{"compound": "adsorbate-free NiO(100)", "system": "etch step *Ni + *OH + HCl(g) → *Ni-Cl + H2O(g) (HCl turning OH into H2O; once the site has reacted with 1 HCl), 1.38 nm² slab cell", "method": "r²SCAN+rVV10", "remark": "not checked against measurements; no Hubbard U; other bonds change too", "minimum ΔE_rxn over the sites sampled (separated reactants → separated products) [eV]": -0.08}
{"compound": "TaCl5 adsorbed on dried amorphous SiO2, with strained, exposed Si and 1.4 free OH per nm²", "system": "coverage 0.69 per nm², intact", "method": "rev-vdW-DF2//r²SCAN+rVV10", "remark": "the same calculation in r2SCAN+rVV10 missed its lab check; one small patch, and a learned potential made the glass; the surface is metastable, as it has a lower form; at best metastable, as a reacted form is lower in r2SCAN+rVV10; a bond of the surface opens", "adsorption energy (negative if bound) [eV]": -0.87}
{"compound": "ZnCl2⁺ + ZnCl2⁻ pair formation from an isolated [ZnCl2]2 molecule under electron impact", "method": "PBE0-D3(BJ)//ωB97X-D3(BJ)", "remark": "not checked against measurements", "thermodynamic threshold energy at 0 K [eV]": 11.22}
{"compound": "InGaZnO4", "space_group": "P2/m", "system": "vacancy of Zn, with its cations ordered, net spin 0 μB at charge 0 and 1 μB at charge -1, in a metastable form at charge 0", "method": "HSE06", "remark": "one charge is never the lowest (negative U); may be a broken-symmetry spin state; the carrier changes its orbital on the way; such barriers missed their lab check, and real ones can be far lower", "classical barrier to electron trapping by the defect in charge state 0, from configuration-coordinate curves [eV]": 1.19}